DFT results

formula; symmetry; theory; remark; formation energy [eV/atom]
Sc4InAl2N7; R-3m; DFT-LDA; doubtful: it includes the strain energy of another functional's geometry; -1.92
RbAsH4; C2; hybrid DFT (HSE06); doubtful: it includes the strain energy of another functional's geometry; 0.03